| compound | symmetry | system | functional | remark | result |
|---|---|---|---|---|---|
| Sc$_3$PtGa$_2$Al$_3$ | P$\bar{6}$2m | Mn substituting for Sc (Mn$_\text{Sc}$), sublattice concentration 1/9 | PBEsol | - | density of states within about 0.4 eV of the Fermi energy 0.332 states/eV per atom; spin polarization P close to the Fermi level 6.55 %; total magnetic moment per cell 4.084 μB; max. atomic spin moment m$_s$ 3.789 μB |
| Ba2CaCu2ZnO6 | P4/mmm | neutral Zn interstitial, 48-atom cell, from the pure elements | PBEsol | doubtful: the cell, or its vacuum, may be too small for this result | defect formation energy 0.54 eV |
| NiAuZn$_3$ | P2$_1$/m | (010) facet, film 3.7 angstroms in thickness | r2SCAN | - | specific surface energy 1.20 J/m2 |
| Hf$_2$ZrIrAu$_2$Al$_3$ | Amm2 | (010) facet, film 11.6 angstroms in thickness | HSE06 | - | WF 3.68 eV |
| Y3PdZn2 | P4/mmm | neutral Zn vacancy, 24-atom cell | r2SCAN | - | avg. 1NN radial relaxation around the defect (+ outward, − inward) -0.016 angstrom; maximum displacement of a host atom from its unrelaxed position 0.174 angstrom |
| HfRuGa | P$\bar{6}$2m | (10$\bar{1}$0) facet, film 18.2 angstroms in thickness | PBEsol | - | specific surface energy 2.50 J/m2 |
| TiMnRuAl | F-43m | - | PBEsol+SOC | - | magnetic moment 0.48 μB/atom |
| Sc$_7$AlN$_8$ | P2/m | C substituting for N (C$_\text{N}$) (site 3 of 4), sublattice concentration 1/16 | HSE06 | doubtful: it includes the strain energy of another functional's geometry | energy of substitution 4.53 eV |
| BaFeN3 | P-1 | neutral N vacancy (site 1 of 3), 30-atom cell, from the pure elements | mBEEF | doubtful: it includes the strain energy of another functional's geometry | defect formation energy 0.56 eV |
| Fe3Pt4Ni2 | C2/m | (100) surface, 7.8 Å film | PBEsol | - | WF 4.77 eV |
| TlInB$_2$O$_6$ | R$\bar{3}$ | - | r2SCAN | - | crystal density 6.573 g/cm³; avg. NN distance r$_{NN}$ 1.546 angstrom; unit-cell edge length a 4.918 angstrom; cell length c 15.81 angstrom; avg. distance from In to its 6 NNs 2.167 angstrom; avg. distance from Tl to its 6 NNs 2.270 angstrom |
| Na$_4$HgP$_2$ | R$\bar{3}$m | (11$\bar{2}$0) facet, film 12.4 angstroms in thickness | optB88-vdW | doubtful: it includes the strain energy of another functional's geometry | specific surface energy 0.50 J/m2 |